Simulation summary

## PdNi (space group R-3m, no. 166), pair: Ni Pd
a learned potential results
lowest two-atom swap energy from a machine-learned potential: -0.12 eV
relative energy of the lowest alternative ordering in a small cell (MLIP): -38 meV per atom

## Ti2Sc2B5C (space group Cmcm, no. 63), pair: Sc Ti
a learned potential results
lowest two-atom swap energy from a machine-learned potential: -0.49 eV
relative energy of the lowest alternative ordering in a small cell (MLIP): -1 meV per atom